Computed values

With AM05, we obtain for a (112̄0)-oriented surface of Ag₅Cu₂ (R3̄m) (4.2 Å film) (remark: doubtful: it includes the strain energy of another functional's geometry) a surface energy σ of 1.37 J m-2.
Calculations on the (001) surface of wolframite-type FeVO4 (P2/c) (4.8 Å film) with PBEsol+U (remark: not the ground state; doubtful: it includes the strain energy of another functional's geometry) yield a surface energy σ of 0.97 J m-2.
With PBEsol, we obtain for the (100) surface of CaRh2GaGe (I4mm) (6.2 Å film) a surface energy σ of 1.64 J m-2.
With CHGNet 0.3.0 (machine-learned potential), we obtain for a (112̄0)-oriented surface of Cu₂Al₃ (P3̄m1) (6.1 Å film) a surface energy σ of 0.74 J m-2.